According to r2SCAN with HSE06 band edges, Al on Si's site in bridgmanite (MgSiO3) (space group Pnma) (in the growth that favours it most) (remark: further charges may be stable) has a formation energy with Fermi level in mid gap of -1.73 eV.